DFT results

## TiFeIrAl in F-43m
DFT-r2SCAN results
titanium phonon band centre: 285 cm^-1
iron phonon band centre: 237 cm^-1
iridium phonon band centre: 150 cm^-1
aluminum phonon band centre: 332 cm^-1

## BaSi7P10 in P1
r2SCAN + SOC results
remark: The undoped crystal's own electrons and holes change the coefficient by 10 μV/K or more up to 10¹⁸ per cm³ at 900 K, and the second set's often at heavier doping and lower temperature too. Those values hang on the gap, and on giving electrons and holes the same relaxation time. r2SCAN usually makes a gap too narrow. HSE06 gives these bands a gap of 1.38 eV
largest principal value of the undoped σ/τ tensor at 600 K: 0.00074 ×10¹⁸ per Ω m s
largest principal value of the undoped σ/τ tensor at 900 K: 0.033 ×10¹⁸ per Ω m s
undoped σ/τ along the second-best conducting axis at 600 K: 0.00042 ×10¹⁸ per Ω m s
undoped σ/τ along the second-best conducting axis at 900 K: 0.020 ×10¹⁸ per Ω m s
lowest principal conductivity over scattering time at 600 K without doping: 0.00031 ×10¹⁸ per Ω m s
lowest principal conductivity over scattering time at 900 K without doping: 0.018 ×10¹⁸ per Ω m s

## Zr3Ni3Sb4 in I-43d
HSE06 + SOC results
intrinsic carrier density at 300 K: 9.5e+14 cm^-3
intrinsic carrier density at 600 K: 6.1e+17 cm^-3
intrinsic carrier density at 900 K: 7.1e+18 cm^-3

## zinc selenate in Cmcm, at a temperature of 300 K
DFT-r2SCAN results
median mean free path of heat carriers: 14 nm
median speed of heat-carrying phonons: 2.6 km s⁻¹
median lifetime of the phonons responsible for heat conduction: 4.4 ps